Computed values

Mo2 S5 Se3 Sn2 in Cm, isolated sheet, number of layers: 1 by HISS (remark: doubtful) → ionization potential (IP) 6.11 eV
SnGe2 in Imma, (110) surface, 9.9 Å film, hydrogen-capped by r2SCAN+rVV10 → ionization potential (IP) 4.78 eV
(100) rubidium tin trichloride surface in P21/m, t_film = 16.5 Å by r2SCAN+D3(BJ)-ATM → ionization potential (IP) 6.09 eV
(110) Mo1 N3 Y1 surface in P21/m, t_film = 11.9 Å by HSE06 hybrid DFT → ionization potential (IP) 6.05 eV